First-principles data

With PBE0-D3(BJ)//ωB97X-D3(BJ), we obtain for the gas-phase abstraction Rh(C2H4)2(acac) + OH → Rh(CH3C(O)CHC(CH2)O)(C2H4)2 + H2O (acac: acetylacetonate) (remark: the same calculation in ωB97M-V missed its lab check on activation energies) an activation enthalpy ΔH‡ at 298 K for the doublet pathway from isolated reactants of -13.6 kJ/mol.

Calculations on the gas-phase reaction CoHBr → Co + HBr with ωB97M(2)//PBE0-D3(BJ) (remark: not checked against measurements) yield a single-step enthalpy barrier at 298 K of 232.2 kJ/mol.

With ωB97M-V//ωB97X-D3(BJ), we obtain for the gas-phase reaction Hf(CH3)2Cp2 + cyclo[CH2SiH2CH2SiH2] → Hf(CH2SiH2CH2SiH2(cyclo[CHCHCHCHCH]))(CH3)2Cp (second reactant: a molecular model of a carbosilane ring of two Si; surface modeled: a low-k organosilicate) (remark: not checked against measurements; another of the model's groups binds in the highest saddle, which may lie too low; part of the path wasn't followed, so the barrier may be higher) an activation enthalpy ΔH‡ at 298 K for the singlet pathway from isolated reactants of 206.7 kJ/mol.

Calculations on the gas-phase reaction HN(CH3)2 + Si(CH3)(OSiH3)3 → CH4 + Si(OSiH3)3(N(CH3)2) (second reactant: a molecular model of a methyl; surface modeled: a low-k organosilicate) with r2SCAN-D4//ωB97X-D3(BJ) (remark: not checked against measurements) yield an activation enthalpy ΔH‡ at 298 K for the singlet pathway from isolated reactants of 159.1 kJ/mol.

With PW6B95-D3(BJ)//ωB97X-D3(BJ), we obtain for the gas-phase insertion TiCl4 + SiCl2 → Ti(SiCl3)Cl3 (remark: the same calculation in ωB97M-V missed its lab check on activation energies; a lower saddle may exist) an activation enthalpy ΔH‡ at 298 K for the singlet pathway from isolated reactants of -11.4 kJ/mol.

With optB88-vdW//PBE0-D3(BJ), we obtain for the gas-phase reaction AlH(N(CH3)2)2 → AlH2(N(CH3)2) + CH3NCH2 (remark: the same calculation in ωB97M-V missed its lab check on main-group barriers) a single-step activation enthalpy at 298 K of 157.3 kJ/mol.

With PBE0-D3(BJ), we obtain for the gas-phase reaction Zn(iPr)Cl → ZnHCl + propene (remark: not checked against measurements) a single-step enthalpy barrier at 298 K of 213.3 kJ/mol and an entropy change from reactants to transition state at 298 K and 1 bar, one step of 2 J/(mol K).

With PBE0-D3(BJ), we obtain for the gas-phase reaction InMe2(NEtMe) → InHMe2 + MeN=CHMe (remark: not checked against measurements) a single-step enthalpy barrier at 298 K of 127.1 kJ/mol and an entropy change from reactants to transition state at 298 K and 1 bar, one step of -14 J/(mol K).

With r2SCAN-D4//ωB97X-D3(BJ), we obtain for the gas-phase reaction MoCl5 + Si(OOH)(OSiH3)3 → Mo(OOSi(OSiH3)3)Cl4 + HCl (second reactant: a molecular model of a hydroperoxide; surface modeled: silica) (remark: not checked against measurements; another of the model's groups binds in the highest saddle, which may lie too low) an activation enthalpy ΔH‡ at 298 K for the doublet pathway from isolated reactants of -8.7 kJ/mol.

Calculations on the gas-phase reaction Ti(N(CH3)2)4 + Si(NH2)4 → Ti(NHSi(NH2)3)(N(CH3)2)3 + HN(CH3)2 (second reactant: a molecular model of an amino group; surface modeled: silicon nitride) with PBE0-D3(BJ)//ωB97X-D3(BJ) (remark: not checked against measurements; another of the model's groups binds in the highest saddle, which may lie too low) yield an activation enthalpy ΔH‡ at 298 K for the singlet pathway from isolated reactants of 29.6 kJ/mol.

Calculations on the gas-phase reaction Ti(C5Me5)(OMe)3 + H2 → Ti(C5Me5)H(OMe)2 + MeOH with ωB97M(2)//PBE0-D3(BJ) (remark: not checked against measurements) yield an enthalpy of activation, ΔH‡, at T = 298 K for a single step, with separated reactants as the zero of enthalpy of 128.9 kJ/mol.

Calculations on the gas-phase addition reaction of WOCl4 with SiH4 giving WH(SiH3O)Cl4 with CCSD(T)//ωB97X-D3(BJ) (remark: not checked against measurements; its basis overbinds saddles with such heavy atoms, so the barrier is probably too low) yield an activation enthalpy ΔH‡ at 298 K for the singlet pathway from isolated reactants of 101.4 kJ/mol.

Calculations on the gas-phase reaction WO2F2 + NH3 → WO2F(NH2) + HF with r2SCAN-D4//PBE0-D3(BJ) (remark: not checked against measurements; the saddle lies below the separated products; the barrier from the reactants' complex may be much higher) yield an enthalpy of activation, ΔH‡, at T = 298 K for a single step, with separated reactants as the zero of enthalpy of 28.7 kJ/mol.

Calculations on the gas-phase reaction Hf(OMe)4 + H2O → Hf(OH)(OMe)3 + MeOH with r2SCAN-D4//PBE0-D3(BJ) (remark: not checked against measurements; the saddle lies below the separated products; the reactants first form a complex; the barrier from the reactants' complex may be much higher) yield an enthalpy of activation, ΔH‡, at T = 298 K for a single step, with separated reactants as the zero of enthalpy of -18.3 kJ/mol.

Calculations on the gas-phase ligand-exchange reaction Al(CH3)2Cl + SiH2Cl2 → AlH(CH3)Cl + SiHCl2CH3 with PBE0-D3(BJ)//ωB97X-D3(BJ) (remark: not checked against measurements) yield an activation enthalpy ΔH‡ at 298 K for the singlet pathway from isolated reactants of 62.8 kJ/mol.

With ωB97M-V//ωB97X-D3(BJ), we obtain for the gas-phase addition reaction of MoO2Br2 with BCl3 giving MoO(BCl2O)Br2Cl (remark: not checked against measurements) an activation enthalpy ΔH‡ at 298 K for the singlet pathway from isolated reactants of 9.8 kJ/mol.

With PBE0-D3(BJ), we obtain for the gas-phase reaction SiH3(NHtBu) → SiH2 + tBuNH2 (remark: not checked against measurements; the saddle lies below the separated products) a single-step enthalpy barrier at 298 K of 270.3 kJ/mol and an entropy change from reactants to transition state at 298 K and 1 bar, one step of -3 J/(mol K).

With PBE0-D3(BJ)//ωB97X-D3(BJ), we obtain for the reaction of MoOF4 with HI to form MoOF3I and HF in the gas phase (remark: the same calculation in ωB97M-V missed its lab check on activation energies; part of the path wasn't followed, so the barrier may be higher) an activation enthalpy ΔH‡ at 298 K for the singlet pathway from isolated reactants of 49.0 kJ/mol.

With PBE0-D3(BJ), we obtain for the gas-phase reaction BH2N(CH3)2 → BN(CH3)2 + H2 (remark: the same calculation in ωB97M-V missed its lab check on main-group barriers) a single-step activation enthalpy at 298 K of 373.2 kJ/mol and an Eyring activation entropy at 298 K and 1 bar (single step) of 11 J/(mol K).

With ωB97M-V//ωB97X-D3(BJ), we obtain for the gas-phase abstraction Ru(CH2CHCHCH2)(PhEt) + H → Ru(cyclo[C(CH2CH2)CHCHCHCHCH])(CH2CHCHCH2) + H2 (PhEt: ethylbenzene) (remark: this method missed its lab check on activation energies) an activation enthalpy ΔH‡ at 298 K for the doublet pathway from isolated reactants of 38.3 kJ/mol.

With PBE0-D3(BJ), we obtain for the gas-phase reaction MoOBr3 + H2 → Mo(O)HBr2 + HBr (remark: not checked against measurements) an enthalpy of activation, ΔH‡, at T = 298 K for a single step, with separated reactants as the zero of enthalpy of 99.9 kJ/mol and an entropy of the transition state relative to the separated reactants at 298 K and 1 bar, single step of -111 J/(mol K).

With rev-vdW-DF2//PBE0-D3(BJ), we obtain for the gas-phase reaction Hdmap → CH3CHCHN(CH3)CH3 + H2O (Hdmap: 1-dimethylamino-2-propanol) (remark: the same calculation in ωB97M-V missed its lab check on main-group barriers) a single-step activation enthalpy at 298 K of 240.9 kJ/mol.

With ωB97M-V//PBE0-D3(BJ), we obtain for the gas-phase reaction AlMe2Cl + H2O → AlMeCl(OH) + CH4 (remark: not checked against measurements; the reactants first form a complex; the barrier from the reactants' complex may be much higher) an enthalpy of activation, ΔH‡, at T = 298 K for a single step, with separated reactants as the zero of enthalpy of -12.4 kJ/mol, a GTS − ΣG(separated reactants) at 298 K and 1 bar, one step of 34 kJ/mol, a GTS − ΣG(separated reactants) at 500 K and 1 bar, one step of 65 kJ/mol and a GTS − ΣG(separated reactants) at 700 K and 1 bar, one step of 95 kJ/mol.

With r2SCAN-D4//ωB97X-D3(BJ), we obtain for the gas-phase addition reaction of VOCl3 with SiH4 giving V(SiH3)(OH)Cl3 (remark: not checked against measurements) an activation enthalpy ΔH‡ at 298 K for the singlet pathway from isolated reactants of 162.0 kJ/mol.